The reaction HfCl4 → HfCl3* + Cl* at a full inhibitor layer of 1,3-dimethylimidazol-2-ylidene (bound by IMe + H* → C5H9N2*; 0.8 per nm²) on amorphous HfO2 with 6.7 OH per nm² (1.19 nm² cell) was studied in r²SCAN+rVV10 (remark: not checked against measurements; in the adsorbed product the ligand only bridges to the surface; one patch of a glass that a learned potential made), where its final-state energy with products adsorbed, relative to reactants at infinite separation equals -3.04 eV.